Relaxed structures from a DFT study of Mo on Si's site at the C core of the 90° Shockley partial in SiC (F-43m)

They can include metastable forms and reference structures, such as a clean host or a free molecule. Learned potentials proposed many of the starting structures, and made any amorphous part.

The defect in the dipole's cell (C288MoSi287, charge +1, net moment 1 μB), relaxed in r2SCAN:
576
Lattice="15.0888 -15.1411 0.0158 16.9147 15.1411 -0.0209 0 0 12.3218" pbc="T T T"
Si 17.457 -12.285 0.012
C 8.445 -7.864 0.013
C 13.825 -7.876 0.006
Si 15.61 -7.251 0.006
C 15.646 -5.361 0.006
C 20.92 -5.394 0.005
Si 22.689 -4.815 0.019
Si 6.598 -4.688 0.01
Si 17.433 -4.735 0.004
C 22.737 -2.928 0.015
C 27.819 -2.896 0.02
C 6.521 -2.8 0.006
C 12.198 -2.818 0.001
C 17.544 -2.844 0.002
Si 2.868 -2.193 0.012
Si 14.037 -2.194 0.003
C 2.606 -0.307 0.034
C 14.301 -0.311 0.005
Si 0.803 0.324 0.007
Si 6.047 0.361 0.018
C 16.285 2.213 -0.001
C 27.267 2.185 0.002
Si 18.085 2.845 -0.004
Si 23.549 2.793 0.026
Si 29.054 2.846 -0.009
Si 12.826 2.898 0
C 18.157 4.735 0.001
C 23.554 4.707 0.014
C 12.868 4.764 0.006
Si 14.629 5.378 0.003
Si 19.951 5.357 0.003
Si 25.359 5.359 -0.004
C 9.338 7.235 -0.003
C 14.634 7.257 0.006
C 19.967 7.255 0.002
Si 11.101 7.844 0.019
Si 16.398 7.89 0
Si 21.754 7.896 0.004
C 11.074 9.711 0.045
C 16.358 9.778 -0.002
C 21.728 9.795 -0.004
Si 12.816 10.36 0.01
Si 18.123 10.411 -0.006
C 18.022 12.301 -0.013
Si 14.453 12.914 -0.01
Si 24.5 -2.398 0.128
Si 10.916 0.5 0.138
C 25.019 -0.59 0.444
Si 8.814 0.504 1.166
C 26.478 -0.475 1.344
C 9.41 -2.727 1.448
C 13.05 -12.927 1.547
C 14.738 -10.402 1.549
C 20.028 -10.371 1.531
Si 16.507 -9.77 1.548
C 11.139 -7.865 1.546
C 16.49 -7.884 1.546
C 21.772 -7.89 1.538
Si 18.26 -7.256 1.544
Si 12.938 -7.24 1.548
C 18.29 -5.374 1.544
C 7.549 -5.288 1.547
C 12.971 -5.343 1.548
Si 20.062 -4.768 1.546
Si 9.368 -4.652 1.508
Si 14.775 -4.724 1.546
C 20.149 -2.884 1.541
C 14.884 -2.832 1.548
Si 16.701 -2.202 1.54
Si 11.34 -2.147 1.527
C 22.254 -0.438 1.495
C 16.951 -0.316 1.527
Si 18.778 0.312 1.499
Si 30.164 0.321 1.515
C 3.257 2.228 1.534
C 13.651 2.221 1.541
C 18.974 2.201 1.528
C 8.449 2.317 1.466
Si 20.806 2.804 1.528
Si 26.326 2.817 1.541
Si 4.981 2.901 1.517
Si 10.201 2.944 1.525
Si 15.428 2.852 1.541
C 15.497 4.739 1.542
C 20.855 4.709 1.54
C 26.268 4.72 1.536
C 10.22 4.792 1.538
Si 6.695 5.394 1.508
Si 11.989 5.377 1.544
Si 17.275 5.37 1.54
C 17.29 7.261 1.541
C 22.669 7.262 1.546
Si 13.744 7.873 1.547
Si 19.07 7.894 1.54
C 13.706 9.754 1.549
C 19.037 9.79 1.536
Si 15.457 10.397 1.537
Si 20.817 10.435 1.535
C 15.358 12.286 1.526
Si 17.101 12.933 1.525
C 16.873 14.825 1.52
Si 14.817 -12.29 1.551
Si 11.152 -9.77 1.551
Si 23.542 -7.307 1.551
Si 7.546 -7.216 1.557
C 23.533 -5.458 1.56
Si 25.281 -4.857 1.624
C 3.819 -2.81 1.556
Si 21.923 -2.312 1.56
Si 26.928 -2.332 1.571
Si 5.606 -2.142 1.569
C 5.33 -0.256 1.614
C 11.76 -0.297 1.59
Si 3.476 0.344 1.565
Si 13.504 0.33 1.559
C 24.453 2.265 1.622
Si 22.654 5.346 1.558
C 11.987 7.241 1.556
C 25.235 -3.005 1.706
Mo 24.181 0.291 1.968
C 9.093 -0.275 2.894
Si 8.601 -2.1 3.022
C 19.577 -0.337 3.049
C 29.263 -0.33 3.014
Si 21.39 0.25 3.033
Si 27.408 0.289 3
Si 7.578 2.943 3.015
C 7.579 4.797 3.043
C 15.711 -12.924 3.09
Si 17.464 -12.286 3.093
C 12.054 -10.41 3.089
C 17.393 -10.403 3.088
Si 13.84 -9.774 3.089
Si 19.148 -9.765 3.082
C 8.444 -7.867 3.096
C 13.825 -7.881 3.086
C 19.128 -7.894 3.084
Si 15.61 -7.253 3.086
Si 20.891 -7.286 3.082
Si 10.241 -7.216 3.084
C 15.647 -5.364 3.085
C 20.897 -5.429 3.088
C 10.258 -5.293 3.071
Si 22.661 -4.868 3.098
Si 12.083 -4.697 3.087
Si 17.431 -4.737 3.084
Si 6.65 -4.63 3.093
C 22.659 -3.042 3.103
C 27.832 -2.897 3.102
C 12.167 -2.801 3.096
C 17.539 -2.847 3.08
C 6.643 -2.665 3.092
Si 2.861 -2.196 3.089
Si 14.027 -2.188 3.09
Si 19.329 -2.23 3.077
C 2.616 -0.306 3.088
C 14.303 -0.305 3.111
Si 0.817 0.325 3.071
Si 10.867 0.347 3.092
Si 16.111 0.325 3.084
C 21.686 2.149 3.089
C 11.017 2.237 3.06
C 16.292 2.214 3.077
C 27.248 2.181 3.059
C 5.821 2.349 3.069
Si 18.092 2.843 3.071
Si 29.046 2.835 3.063
Si 12.791 2.854 3.076
C 12.847 4.735 3.083
C 18.163 4.736 3.077
C 23.553 4.709 3.125
Si 9.342 5.392 3.074
Si 14.618 5.363 3.081
Si 19.958 5.36 3.08
Si 25.363 5.356 3.087
C 9.337 7.246 3.083
C 14.627 7.246 3.084
C 19.978 7.266 3.078
Si 11.105 7.839 3.101
Si 16.394 7.884 3.08
Si 21.77 7.913 3.083
C 11.085 9.695 3.127
C 16.354 9.773 3.077
C 21.76 9.834 3.075
Si 12.82 10.356 3.094
Si 18.12 10.409 3.074
C 18.017 12.298 3.065
Si 14.455 12.918 3.057
Si 6.011 0.499 3.216
Si 23.538 2.805 3.192
Si 24.336 -2.383 3.281
C 23.776 -0.577 3.886
Si 8.105 0.509 4.252
C 22.275 -0.524 4.461
C 13.038 -12.933 4.624
Si 14.811 -12.296 4.63
C 14.734 -10.407 4.63
C 20.028 -10.367 4.631
Si 11.153 -9.77 4.63
Si 16.504 -9.774 4.628
C 11.14 -7.866 4.623
C 16.487 -7.888 4.627
C 21.776 -7.887 4.622
Si 18.256 -7.26 4.624
Si 23.545 -7.295 4.639
Si 7.543 -7.22 4.637
Si 12.937 -7.242 4.625
C 18.283 -5.381 4.625
C 23.543 -5.44 4.647
C 7.548 -5.293 4.633
C 12.972 -5.348 4.622
Si 20.053 -4.779 4.626
Si 9.364 -4.656 4.624
Si 14.776 -4.727 4.624
C 20.123 -2.904 4.627
C 3.801 -2.829 4.624
C 14.887 -2.839 4.624
C 9.402 -2.73 4.62
Si 21.886 -2.355 4.629
Si 26.955 -2.28 4.638
Si 16.699 -2.205 4.621
Si 5.571 -2.143 4.629
C 26.721 -0.382 4.556
C 16.95 -0.319 4.617
Si 3.414 0.335 4.647
Si 13.441 0.341 4.647
Si 18.753 0.314 4.599
Si 30.151 0.315 4.578
C 3.251 2.228 4.623
C 13.64 2.222 4.62
C 18.959 2.204 4.612
C 8.438 2.318 4.55
Si 15.426 2.848 4.616
Si 20.782 2.817 4.62
Si 26.341 2.819 4.638
Si 4.977 2.907 4.621
Si 10.195 2.897 4.599
C 15.495 4.736 4.62
C 20.845 4.719 4.623
C 26.28 4.719 4.62
C 10.216 4.763 4.609
Si 6.698 5.393 4.594
Si 11.984 5.366 4.626
Si 17.275 5.366 4.618
C 11.986 7.233 4.637
C 17.288 7.257 4.619
C 22.664 7.268 4.629
Si 13.745 7.866 4.626
Si 19.068 7.888 4.619
C 13.711 9.743 4.627
C 19.033 9.782 4.613
Si 15.458 10.397 4.616
Si 20.811 10.426 4.613
C 15.36 12.289 4.602
Si 17.104 12.933 4.602
C 16.88 14.826 4.585
Si 25.3 -4.842 4.686
C 25.28 -2.989 4.741
Si 11.297 -2.15 4.651
C 5.158 -0.282 4.683
C 11.58 -0.268 4.694
C 24.558 2.139 4.73
Si 22.645 5.356 4.65
Si 24.985 0.246 5.001
C 7.822 -0.283 5.963
Si 8.317 -2.135 6.094
C 19.622 -0.341 6.11
C 29.355 -0.337 6.129
Si 21.484 0.247 6.069
Si 27.568 0.266 6.092
C 21.688 2.15 6.137
C 5.872 2.255 6.146
Si 7.587 2.93 6.103
C 7.578 4.785 6.128
Si 9.344 5.379 6.148
C 18.023 12.3 6.147
Si 14.467 12.908 6.146
C 15.706 -12.925 6.172
Si 17.457 -12.285 6.174
C 12.053 -10.41 6.171
C 17.393 -10.398 6.169
Si 13.838 -9.774 6.171
Si 19.147 -9.746 6.164
C 8.441 -7.875 6.176
C 13.822 -7.88 6.168
C 19.135 -7.873 6.164
Si 15.607 -7.253 6.167
Si 20.905 -7.262 6.163
Si 10.241 -7.233 6.164
C 15.643 -5.363 6.167
C 20.925 -5.388 6.168
C 10.271 -5.323 6.151
Si 22.698 -4.8 6.186
Si 6.597 -4.688 6.172
Si 12.09 -4.711 6.162
Si 17.428 -4.737 6.165
C 22.753 -2.912 6.189
C 27.841 -2.917 6.171
C 6.52 -2.8 6.167
C 12.196 -2.821 6.161
C 17.533 -2.847 6.164
Si 2.869 -2.193 6.173
Si 14.035 -2.196 6.163
Si 19.326 -2.226 6.158
C 2.608 -0.307 6.194
C 14.3 -0.313 6.163
Si 0.806 0.324 6.167
Si 16.099 0.323 6.151
Si 6.046 0.361 6.179
C 16.284 2.212 6.157
C 27.265 2.16 6.164
C 11.074 2.344 6.154
Si 18.084 2.843 6.154
Si 23.535 2.76 6.223
Si 29.045 2.837 6.156
Si 12.826 2.896 6.16
C 18.156 4.734 6.16
C 23.548 4.685 6.183
C 12.869 4.762 6.165
Si 25.35 5.341 6.164
Si 14.63 5.377 6.163
Si 19.95 5.357 6.163
C 9.34 7.234 6.159
C 14.635 7.256 6.166
C 19.966 7.255 6.161
Si 11.104 7.842 6.18
Si 16.398 7.889 6.16
Si 21.753 7.896 6.167
C 11.081 9.706 6.208
C 16.358 9.777 6.157
C 21.727 9.795 6.157
Si 12.824 10.351 6.168
Si 18.123 10.411 6.154
Si 24.52 -2.33 6.328
Si 10.917 0.499 6.299
C 25.068 -0.504 6.792
Si 8.814 0.503 7.327
C 26.591 -0.494 7.488
C 9.409 -2.729 7.609
C 8.449 2.316 7.627
C 13.05 -12.932 7.708
Si 14.814 -12.292 7.712
C 14.737 -10.404 7.71
C 20.029 -10.37 7.692
Si 11.132 -9.796 7.712
Si 16.506 -9.771 7.709
C 11.129 -7.881 7.707
C 16.49 -7.885 7.707
C 21.775 -7.888 7.699
Si 18.26 -7.254 7.705
Si 23.545 -7.304 7.711
Si 7.543 -7.222 7.718
Si 12.93 -7.249 7.709
C 23.542 -5.455 7.72
C 18.29 -5.372 7.705
C 7.548 -5.291 7.707
C 12.965 -5.349 7.709
Si 20.063 -4.76 7.707
Si 9.367 -4.655 7.669
Si 14.771 -4.728 7.708
C 20.145 -2.874 7.701
C 3.817 -2.81 7.717
C 14.878 -2.836 7.71
Si 21.917 -2.282 7.714
Si 26.963 -2.333 7.719
Si 16.693 -2.205 7.702
Si 5.605 -2.141 7.73
Si 11.34 -2.149 7.688
C 22.163 -0.389 7.654
C 16.936 -0.318 7.69
Si 3.474 0.344 7.727
Si 13.506 0.329 7.721
Si 18.754 0.31 7.664
Si 30.172 0.316 7.676
C 3.257 2.228 7.696
C 13.652 2.22 7.702
C 18.962 2.199 7.69
Si 26.267 2.736 7.709
Si 20.792 2.806 7.694
Si 4.981 2.901 7.678
Si 10.201 2.943 7.686
Si 15.429 2.85 7.702
C 15.497 4.738 7.703
C 20.847 4.71 7.702
C 26.242 4.672 7.697
C 10.221 4.791 7.699
Si 22.651 5.337 7.723
Si 6.696 5.396 7.669
Si 11.99 5.375 7.705
Si 17.275 5.369 7.701
C 11.989 7.237 7.716
C 17.289 7.261 7.702
C 22.666 7.258 7.707
Si 13.746 7.871 7.708
Si 19.068 7.893 7.701
C 13.71 9.75 7.711
C 19.036 9.79 7.697
Si 15.459 10.396 7.699
Si 20.816 10.436 7.696
C 15.364 12.283 7.688
Si 17.104 12.932 7.687
C 16.88 14.823 7.682
Si 25.29 -4.85 7.782
C 5.329 -0.256 7.775
C 11.761 -0.298 7.751
C 24.38 2.108 7.807
C 25.263 -3.004 7.868
Si 23.906 0.231 8.02
C 9.094 -0.276 9.055
Si 27.409 0.273 9.119
C 12.05 -10.416 9.249
C 17.393 -10.403 9.248
Si 13.836 -9.777 9.248
Si 19.149 -9.764 9.242
C 13.823 -7.884 9.247
C 19.13 -7.892 9.244
Si 15.608 -7.255 9.246
Si 20.893 -7.282 9.241
Si 10.237 -7.222 9.243
C 15.645 -5.365 9.246
C 20.9 -5.424 9.245
C 10.256 -5.297 9.231
Si 12.081 -4.699 9.248
Si 17.43 -4.737 9.244
C 22.671 -3.031 9.246
C 17.534 -2.849 9.242
Si 19.321 -2.227 9.238
Si 8.601 -2.1 9.182
C 19.549 -0.337 9.22
C 29.272 -0.332 9.176
Si 0.813 0.325 9.236
Si 21.338 0.265 9.183
C 11.017 2.236 9.221
C 16.29 2.213 9.241
C 27.244 2.171 9.221
C 5.821 2.349 9.23
Si 18.089 2.842 9.236
Si 29.034 2.828 9.22
Si 7.578 2.943 9.175
Si 12.792 2.853 9.238
C 12.848 4.734 9.245
C 18.161 4.736 9.24
C 7.579 4.796 9.203
Si 25.351 5.341 9.242
Si 9.342 5.391 9.234
Si 14.619 5.363 9.244
Si 19.956 5.36 9.242
C 9.338 7.245 9.243
C 14.627 7.247 9.248
C 19.976 7.266 9.24
Si 16.394 7.884 9.243
Si 21.768 7.914 9.242
C 16.354 9.773 9.241
C 21.759 9.835 9.235
Si 18.119 10.409 9.236
C 18.016 12.298 9.229
Si 14.46 12.918 9.22
C 15.711 -12.925 9.251
Si 17.463 -12.287 9.254
C 8.441 -7.876 9.255
Si 22.665 -4.859 9.25
Si 6.65 -4.63 9.253
C 27.842 -2.902 9.267
C 12.166 -2.802 9.258
C 6.642 -2.665 9.253
Si 2.86 -2.196 9.252
Si 14.025 -2.189 9.253
C 2.613 -0.306 9.252
C 14.302 -0.306 9.275
Si 10.867 0.347 9.253
Si 16.109 0.324 9.251
C 21.661 2.155 9.255
Si 23.526 2.771 9.327
C 23.545 4.69 9.282
Si 11.107 7.836 9.26
C 11.091 9.688 9.284
Si 12.823 10.355 9.256
Si 24.352 -2.366 9.408
Si 6.011 0.499 9.377
C 23.838 -0.528 9.853
Si 8.105 0.509 10.412
C 22.317 -0.514 10.56
C 26.727 -0.367 10.705
Si 30.135 0.315 10.74
C 8.438 2.318 10.711
C 13.034 -12.933 10.784
Si 14.809 -12.297 10.789
C 14.734 -10.407 10.789
C 20.027 -10.367 10.792
Si 11.154 -9.768 10.788
Si 16.504 -9.774 10.788
C 11.141 -7.864 10.783
C 16.487 -7.887 10.787
C 21.775 -7.888 10.781
Si 18.257 -7.258 10.783
Si 23.544 -7.297 10.797
Si 7.543 -7.219 10.794
Si 12.938 -7.241 10.785
C 18.285 -5.378 10.785
C 23.54 -5.442 10.802
C 7.548 -5.293 10.792
C 12.973 -5.347 10.783
Si 20.056 -4.775 10.782
Si 25.298 -4.849 10.832
Si 9.364 -4.655 10.783
Si 14.777 -4.727 10.785
C 20.133 -2.898 10.78
C 3.801 -2.829 10.785
C 14.889 -2.838 10.786
C 9.402 -2.73 10.781
Si 21.9 -2.343 10.764
Si 26.948 -2.272 10.79
Si 11.297 -2.15 10.813
Si 16.701 -2.204 10.784
Si 5.571 -2.142 10.79
C 5.158 -0.282 10.844
C 16.951 -0.318 10.787
Si 3.413 0.336 10.809
Si 13.44 0.341 10.81
Si 18.756 0.314 10.771
C 3.25 2.228 10.784
C 13.64 2.222 10.783
C 18.958 2.204 10.781
Si 15.426 2.848 10.78
Si 20.78 2.819 10.782
Si 26.342 2.827 10.785
Si 4.977 2.906 10.781
Si 10.195 2.898 10.759
C 15.495 4.736 10.783
C 20.844 4.72 10.787
C 26.281 4.725 10.778
C 10.216 4.763 10.77
Si 6.697 5.393 10.754
Si 11.984 5.366 10.787
Si 17.275 5.367 10.78
Si 22.645 5.358 10.798
C 11.985 7.233 10.799
C 17.288 7.257 10.781
C 22.663 7.27 10.786
Si 13.744 7.868 10.79
Si 19.068 7.889 10.78
C 13.708 9.748 10.794
C 19.033 9.782 10.775
Si 15.456 10.399 10.78
Si 20.811 10.426 10.774
C 15.356 12.292 10.771
Si 17.1 12.934 10.768
C 16.871 14.827 10.753
C 25.274 -2.999 10.875
C 11.579 -0.268 10.856
C 24.561 2.151 10.877
Si 24.972 0.275 11.024
C 7.823 -0.283 12.123
Si 21.564 0.245 12.212
Si 27.527 0.297 12.249
C 15.705 -12.925 12.333
C 12.058 -10.401 12.331
C 17.392 -10.398 12.33
Si 13.843 -9.769 12.33
Si 19.146 -9.748 12.324
C 19.133 -7.875 12.325
Si 20.902 -7.267 12.322
Si 10.246 -7.225 12.324
C 10.273 -5.318 12.311
Si 12.093 -4.708 12.323
Si 19.342 -2.226 12.316
Si 8.318 -2.134 12.254
C 19.665 -0.34 12.273
C 29.318 -0.33 12.305
Si 16.101 0.325 12.316
C 21.714 2.152 12.299
C 5.872 2.255 12.306
C 11.073 2.345 12.315
Si 7.587 2.93 12.263
C 7.578 4.785 12.289
Si 9.343 5.38 12.309
